According to PBEsol (partly with r2SCAN force constants) + T-matrix and Boltzmann transport, Li on In's site in bixbyite In2O3 (Ia-3) (C2-symmetric In site, charge +1, 1 unpaired electron, no free-carrier scattering, 1e20 defects/cm³) (remark: the same calculation in r2SCAN missed its lab check on dopants that give free carriers; leaves out scattering by the defect's spin or reorientation) has a mean rate of pure mass-difference scattering of phonons by defects at 0.5 THz of 0.015 ns⁻¹, a mean rate of pure mass-difference scattering of phonons by defects at 1 THz of 0.21 ns⁻¹, a mean rate of pure mass-difference scattering of phonons by defects at 1.5 THz of 0.98 ns⁻¹, a mean rate of pure mass-difference scattering of phonons by defects at 2 THz of 2.8 ns⁻¹, a mean rate of pure mass-difference scattering of phonons by defects at 3 THz of 11 ns⁻¹ and a mean rate of pure mass-difference scattering of phonons by defects at 4 THz of 35 ns⁻¹. At the r2SCAN + T-matrix and Boltzmann transport level, a potassium substitutional in diamond cubic silicon (Fd$\bar{3}$m, cubic) (q = 0, 1 unpaired e⁻, off-site K, n$_{def}$ = 1 × 10²⁰ cm⁻³) (remark: this method missed its lab check; leaves out scattering by the defect's spin or reorientation; rough, as an atom is too loosely held to be harmonic) shows a mean rate of pure mass-difference scattering of phonons by defects at 1 THz of 0.0041 ns⁻¹, a mean rate of pure mass-difference scattering of phonons by defects at 1.5 THz of 0.023 ns⁻¹, a mean rate of pure mass-difference scattering of phonons by defects at 2 THz of 0.084 ns⁻¹, a mean rate of pure mass-difference scattering of phonons by defects at 3 THz of 0.80 ns⁻¹, a mean rate of pure mass-difference scattering of phonons by defects at 4 THz of 5.7 ns⁻¹ and a mean rate of pure mass-difference scattering of phonons by defects at 6 THz of 6.3 ns⁻¹. At the PBEsol (partly with r2SCAN force constants) + T-matrix and Boltzmann transport level, nickel at the indium position in zinc blende indium(III) phosphide (F$\bar{4}$3m, cubic) (1 × 10^20 defects per cm^3, each with charge -1 and 2 unpaired electrons, no phonon scattering by free carriers) (remark: the same calculation in r2SCAN missed its lab check on dopants that give free carriers; leaves out scattering by the defect's spin or reorientation; from a small supercell, whose images affect the defect strongly; sensitive to a small gap between the defect's levels) shows a mean rate of pure mass-difference scattering of phonons by defects at 0.5 THz of 0.014 ns⁻¹, a mean rate of pure mass-difference scattering of phonons by defects at 1 THz of 0.29 ns⁻¹, a mean rate of pure mass-difference scattering of phonons by defects at 1.5 THz of 2.7 ns⁻¹, a mean rate of pure mass-difference scattering of phonons by defects at 2 THz of 19 ns⁻¹ and a mean rate of pure mass-difference scattering of phonons by defects at 3 THz of 27 ns⁻¹. According to r2SCAN + T-matrix and Boltzmann transport, arsenic at the oxygen position in indium gallium zinc oxide (ZnInGaO$_{4}$) (R3m, rhombohedral) (ordered model, O site with 1 Ga and 3 Zn neighbors, q = -1, defect density 1e20 cm⁻³, without phonon-carrier scattering) (remark: this method missed its lab check on dopants that give free carriers; the change in the bonds probably reaches beyond the atoms calculated; the real, disordered material conducts heat much less well) has a mean rate of pure mass-difference scattering of phonons by defects at 0.5 THz of 0.0043 ns⁻¹, a mean rate of pure mass-difference scattering of phonons by defects at 1 THz of 0.075 ns⁻¹, a mean rate of pure mass-difference scattering of phonons by defects at 1.5 THz of 0.46 ns⁻¹, a mean rate of pure mass-difference scattering of phonons by defects at 2 THz of 1.9 ns⁻¹, a mean rate of pure mass-difference scattering of phonons by defects at 3 THz of 12 ns⁻¹ and a mean rate of pure mass-difference scattering of phonons by defects at 4 THz of 23 ns⁻¹. According to HSE06 (partly with r2SCAN force constants) + T-matrix and Boltzmann transport, Pt on Zn's site in wurtzite ZnO (P63mc) (charge -1, 1 unpaired electron, Pt relaxed off the site, no free-carrier scattering, 1e20 defects/cm³) (remark: the same calculation in r2SCAN missed its lab check on dopants that give free carriers; leaves out scattering by the defect's spin or reorientation; the longest shear waves are probably too slow) has a mean rate of pure mass-difference scattering of phonons by defects at 0.5 THz of 0.046 ns⁻¹ and a mean rate of pure mass-difference scattering of phonons by defects at 1 THz of 0.90 ns⁻¹. At the HSE06 (partly with r2SCAN force constants) + T-matrix and Boltzmann transport level, titanium at the carbon position in 4H-silicon carbide (4H, Ti on the C(h) site, off-center (interstitial–vacancy-like), q = +1, 1 unpaired electron, 1×10²⁰ cm⁻³, no free-carrier scattering) (remark: the same calculation in r2SCAN missed its lab check on dopants that give free carriers; leaves out scattering by the defect's spin or reorientation; from a small supercell, whose images affect the defect strongly) shows a mean rate of pure mass-difference scattering of phonons by defects at 2 THz of 0.12 ns⁻¹, a mean rate of pure mass-difference scattering of phonons by defects at 3 THz of 0.72 ns⁻¹, a mean rate of pure mass-difference scattering of phonons by defects at 4 THz of 2.8 ns⁻¹, a mean rate of pure mass-difference scattering of phonons by defects at 6 THz of 29 ns⁻¹, a mean rate of pure mass-difference scattering of phonons by defects at 8 THz of 100 ns⁻¹ and a mean rate of pure mass-difference scattering of phonons by defects at 12 THz of 39 ns⁻¹. According to HSE06 (partly with r2SCAN force constants) + T-matrix and Boltzmann transport, chromium at the aluminum position in wurtzite aluminum nitride (P6$_{3}$mc, hexagonal) (1 × 10^20 defects per cm^3, each with charge -1 and 4 unpaired electrons, no phonon scattering by free carriers) (remark: the same calculation in r2SCAN missed its lab check on dopants that give free carriers; leaves out scattering by the defect's spin or reorientation) has a mean rate of pure mass-difference scattering of phonons by defects at 2 THz of 0.11 ns⁻¹, a mean rate of pure mass-difference scattering of phonons by defects at 3 THz of 0.65 ns⁻¹, a mean rate of pure mass-difference scattering of phonons by defects at 4 THz of 2.7 ns⁻¹, a mean rate of pure mass-difference scattering of phonons by defects at 6 THz of 37 ns⁻¹, a mean rate of pure mass-difference scattering of phonons by defects at 8 THz of 47 ns⁻¹ and a mean rate of pure mass-difference scattering of phonons by defects at 12 THz of 37 ns⁻¹. According to PBEsol (partly with r2SCAN force constants) + T-matrix and Boltzmann transport, Au on Ga's site in beta-Ga2O3 (C2/m) (octahedral Ga site, neutral, 1e20 defects/cm³) (remark: the same calculation in r2SCAN missed its lab check) has a mean rate of pure mass-difference scattering of phonons by defects at 1.5 THz of 2.8 ns⁻¹, a mean rate of pure mass-difference scattering of phonons by defects at 2 THz of 18 ns⁻¹, a mean rate of pure mass-difference scattering of phonons by defects at 3 THz of 83 ns⁻¹, a mean rate of pure mass-difference scattering of phonons by defects at 4 THz of 48 ns⁻¹ and a mean rate of pure mass-difference scattering of phonons by defects at 6 THz of 23 ns⁻¹. At the r2SCAN + T-matrix and Boltzmann transport level, copper at the gallium position in zinc blende gallium antimonide (F$\bar{4}$3m, cubic) (charge state -2, free-carrier scattering neglected, defect concentration 1 × 10²⁰ cm⁻³) (remark: this method missed its lab check on dopants that give free carriers) shows a mean rate of pure mass-difference scattering of phonons by defects at 0.5 THz of 0.00015 ns⁻¹, a mean rate of pure mass-difference scattering of phonons by defects at 1 THz of 0.0035 ns⁻¹, a mean rate of pure mass-difference scattering of phonons by defects at 1.5 THz of 0.058 ns⁻¹, a mean rate of pure mass-difference scattering of phonons by defects at 2 THz of 0.19 ns⁻¹ and a mean rate of pure mass-difference scattering of phonons by defects at 3 THz of 0.021 ns⁻¹. According to PBEsol (partly with r2SCAN force constants) + T-matrix and Boltzmann transport, Ta on Al's site in α-Al2O3 (R-3c) (neutral, 2 unpaired electrons, 1e20 defects/cm³) (remark: the same calculation in r2SCAN missed its lab check; leaves out scattering by the defect's spin or reorientation; sensitive to a small gap between the defect's levels) has a mean rate of pure mass-difference scattering of phonons by defects at 2 THz of 4.8 ns⁻¹, a mean rate of pure mass-difference scattering of phonons by defects at 3 THz of 83 ns⁻¹, a mean rate of pure mass-difference scattering of phonons by defects at 4 THz of 510 ns⁻¹, a mean rate of pure mass-difference scattering of phonons by defects at 6 THz of 77 ns⁻¹, a mean rate of pure mass-difference scattering of phonons by defects at 8 THz of 67 ns⁻¹ and a mean rate of pure mass-difference scattering of phonons by defects at 12 THz of 39 ns⁻¹. At the r2SCAN + T-matrix and Boltzmann transport level, Te on Ge's site in diamond-cubic Ge (Fd-3m) (charge +1, 1 unpaired electron, no free-carrier scattering, 1e20 defects/cm³) (remark: this method missed its lab check on dopants that give free carriers; leaves out scattering by the defect's spin or reorientation; sensitive to a small gap between the defect's levels) shows a mean rate of pure mass-difference scattering of phonons by defects at 0.5 THz of 0.0065 ns⁻¹, a mean rate of pure mass-difference scattering of phonons by defects at 1 THz of 0.13 ns⁻¹, a mean rate of pure mass-difference scattering of phonons by defects at 1.5 THz of 1.2 ns⁻¹, a mean rate of pure mass-difference scattering of phonons by defects at 2 THz of 13 ns⁻¹, a mean rate of pure mass-difference scattering of phonons by defects at 3 THz of 10 ns⁻¹ and a mean rate of pure mass-difference scattering of phonons by defects at 4 THz of 3.6 ns⁻¹.